Compound & Space group & System & Method & Remark & Result \\
\hline
adsorbate-free wurtzite-type ZnO(10-10) & - & Cl atom (in Cl3Hf; bonded to Hf) of the adsorbed product of the step HfCl4 → HfCl3* + Cl*, coverage 0.75 per nm² & r2SCAN on r2SCAN+rVV10 geometries & the product may have lower forms & ground-state QTAIM charge of Cl -0.60 e; Bader atomic charge q(Cl) in the core-hole final state, hole charge counted 0.10 e; increase in the adsorbate's Bader electron population with the core hole (an overestimate of the charge transfer) 0.25 \\
Al3Zr intermetallic & I4/mmm, no. 139 & Zr lattice sites left vacant at random, D023 structure, 2.9 per 100 lattice sites, or 12% of the Zr sites, atoms at rest, averaged over directions & LDA + Kubo-Greenwood on PBEsol geometries & not checked against measurements & residual resistivity ρ0 101 μΩ-cm; ratio of residual resistivity ρ0 to defect content 35 μΩ cm per % of sites \\
indium gallium zinc oxide (InGaZnO4) & P2/m, no. 10 & substitutional Li on the Zn site adjacent to substitutional N on the O site, with its cations ordered, in its lowest form at each charge & DD-r2SCAN & its two charges lie on unlike sites or axes; not checked against measurements & charge-state transition level (3+/-) referenced to the VBM 1.71 eV; rate of change with pressure of ET − EV for the (+3/-1) level -21 meV/GPa; pressure coefficient of the energy separation from the (+3/-1) level up to the CBM 44 meV/GPa \\
product complex of the gas-phase reaction Al(CH3CH(CH3)O)(CH3)2 + Si(OCH3)(OSiH3)3 → Al(CH3CH(CH3)O)(CH3O)(CH3) + Si(CH3)(OSiH3)3 & - & singlet; second reactant: a molecular model of a methoxy group; surface modeled: silica & PBE0-D3(BJ)//ωB97X-D3(BJ) & not checked against measurements & enthalpy at 298 K with respect to the infinitely separated reactants -136.6 kJ mol⁻¹ \\
reaction (SiH3)2O(g) + e⁻ → SiH2(OSiH3)⁺(g) + H⁻(g) + e⁻ & - & - & r2SCAN-D4//ωB97X-D3(BJ) & not checked against measurements & Eth (thermochemical, 0 K) 10.33 eV \\
antiparallel bilayer of CdI2-type ZnCl2 on H-MoTe2 in AbA CbA stacking & - & sites lettered from the bottom, anions in capitals, strained to a common lattice & r2SCAN+rVV10 & not checked against measurements & valence band maximum at the K point with respect to the top-surface vacuum level -4.924 eV; layer-projected weight of the valence band maximum (VBM) on layer 1 from the bottom 100 %; layer-projected weight of the valence band maximum (VBM) on layer 2 from the bottom 0.00 %; CBM energy at the K point referenced to the top-surface vacuum level -3.733 eV; fraction of the CBM state localized on layer 1 from the bottom 100 %; fraction of the CBM state localized on layer 2 from the bottom 0.00 % \\
RhH⁺ + Cl dissociation channel of the isolated, rearranged RhHCl⁺ ion & - & - & ωB97M-V//ωB97X-D3(BJ) & not checked against measurements & dissociation energy at 0 K 3.61 eV \\
pristine Mo(110) & - & octylphosphonic acid adsorbed, 1.54 nm² cell & r2SCAN+rVV10 & crowded by its periodic images & non-dissociative adsorption energy (negative if bound) -2.49 eV \\
O at a subsurface interstitial site of Pt(111) & - & 2.1 O atoms/nm², most stable site 2.15 to 4.3 Å deep & rev-vdW-DF2 & - & O vibrational frequency (lowest of three modes, frozen lattice) 492 1/cm; middle of three vibrational eigenfrequencies with only the O atom free to move 515 1/cm; frequency ν of the stiffest of the three localized O modes with the host held fixed 517 1/cm \\
Al(CH3CH(CH3)O)I2* → Al(CH3CH(CH3)O)I* + I* on the Al-terminated γ-TiAl(110) surface & - & - & harmonic transition-state theory on RPBE//rev-vdW-DF2 & - & log₁₀ of the forward rate constant kf (s⁻¹) at 200 °C 11.6; log₁₀ of the forward rate constant kf (s⁻¹) at 300 °C 11.8; log₁₀ of the forward rate constant kf (s⁻¹) at 400 °C 11.9; 300 °C reverse rate constant per site at unit coverages, log10(k/s⁻¹) 11.5; log10 of the probability of reaction per surface impingement from the gas at 300 °C 0.0 \\
amorphous HfO2 with 6.7 OH per nm² & - & reaction [C4H10O3P]H* + Hf(OtBu)4 → [C4H10O3P]Hf(OtBu)3* + tBuOH (Hf(OtBu)4 = tetrakis(tert-butoxo)hafnium) at a full inhibitor layer of butylphosphonic acid (bound by BuPO3H2 + OH* → PC4H10O3* + H2O; 3.3 per nm²), 1.19 nm² cell & rev-vdW-DF2//r2SCAN+rVV10 & not checked against measurements; one patch of a glass that a learned potential made & ETS − E(separated reactants) 0.66 eV; reaction energy from the separated reactants to the adsorbed products 0.53 eV; overall reaction energy, separated reactants to separated products 0.74 eV \\
the reaction Ru(C6H6)(chd)* → Ru(C6H6)* + chd* on Ru(0001) precovered with 7.5 NH per nm² & - & 1.59 nm² cell, chd: 1,3-cyclohexadiene & harmonic transition-state theory on RPBE//rev-vdW-DF2 & DFT didn't follow the whole path; may be too fast, as any rise to the separated fragments isn't counted; the reactant is unbound in this method, so this means little & log₁₀ of the forward rate constant kf (s⁻¹) at 200 °C -15.9; log₁₀ of the forward rate constant kf (s⁻¹) at 300 °C -10.8; log₁₀ of the forward rate constant kf (s⁻¹) at 400 °C -7.2 \\
the gas-phase dissociative electron attachment e⁻ + MgMeCl → MgMe + Cl⁻ & - & - & CCSD(T)//ωB97X-D3(BJ) & not checked against measurements & Eth (thermochemical, 0 K) 1.40 eV \\
cassiterite (SnO2) & - & substitutional vanadium on the Sn site, charge +1, no free-carrier scattering, 1e20 defects/cm³, averaged over directions & r2SCAN + T-matrix and Boltzmann transport & this method missed its lab check on dopants that give free carriers; the change in the bonds probably reaches beyond the atoms calculated & phonon thermal conductivity at room temperature with the defect's mass mismatch but unchanged force constants 42.2 W/m·K \\
β-Ga2O3 (C2/m) with substitutional F_O at a concentration of 3.2×10²¹ cm⁻³ (5.56% of O sites) & - & periodic array of neutral dopants, site beside 3 Ga (1 of them tetrahedral), at the undoped r2SCAN lattice, site symmetry m, no spin-orbit coupling & LAK on r2SCAN geometries & not checked against measurements; another form is close in energy, and other methods may prefer it & band velocity at the Fermi surface normalized to the undoped band's (corrected for the dopant array's band folding) 0.99; unfolded spectral weight at the Fermi level 94 %; fluorine admixture in the band at the Fermi energy 3.2 %; site-projected band weight at the Fermi surface (replaced atom, before doping) 3.2 % \\
pristine W(110) & - & reaction Hf(MeCp)2Me(OMe) → Hf(MeCp)2(OMe)* + Me* (Hf(MeCp)2Me(OMe) = methoxo(methyl)bis(methylcyclopentadienyl)hafnium) at a full inhibitor layer of trimethoxy(propyl)silane (bound by Si(nPr)(OMe)3 → SiC5H13O2* + CH2O* + ½ H2; 2.0 per nm²), less one molecule per cell,, 1.48 nm² cell & rev-vdW-DF2//r2SCAN+rVV10 & not checked against measurements; other bonds change too; the reference layer relaxed to a lower form & reaction energy from the separated reactants to the adsorbed products -1.16 eV \\